Calculated properties

Compound  Case  Method  Remark  Axial ⁹¹Zr hyperfine coupling b (A∥ = a + 2b) [MHz]
baddeleyite (ZrO2)  Sc_Zr-V_O pair, charge +2, spin 1/2, on the O site with 3 Zr at a mean 2.09 Å, about C1 symmetry, nucleus: Zr with 7 O at 2.04 to 2.28 Å, 4.66 Å from the atom with the most spin  r2SCAN on HSE06 geometries  the isotropic part lacks core polarization; in a test radical the isotropic part was over 25% off the all-electron value  -1.40